Computed values

When a free-standing (001) film of 6 cation layers cut from polar orthorhombic (Pca21) HfO2 (polar axis c, 1×2 cell, with 2 × (OH⁻ added on the positive face and H⁺ added on the negative face), doped with 1 Al for Hf and 1 interstitial H per 52 Å² cell, dopants in the outermost cation layer at the polarization's negative face) is calculated with PBEsol on r²SCAN+rVV10 geometries (remark: not checked against measurements), the energy of solution of aluminum from corundum and H₂O, forming monoclinic HfO₂ is -0.931 eV per Al.